First-principles data

Rb2CdGeTe4 (I-42m) (in the Cs2CdGeTe4 lattice) was studied in r2SCAN meta-GGA, where its directionally averaged hole effective mass (harmonic mean) equals 0.830 mₑ. Within r2SCAN meta-GGA, Cd3Mg2Se3TeS (Cm) is found to have a conduction-band effective mass of 0.16 mₑ.